Li2NbS6Ta [R3] | PET-MAD-S 1.6 (machine-learned potential) (remark: doubtful: the cell is unstable against strain in DFT) | elastic stiffness c11 88.58 GPa | elastic stiffness c12 27.59 GPa | elastic stiffness c13 31.66 GPa | elastic stiffness c33 97.86 GPa | elastic stiffness c44 -3.85 GPa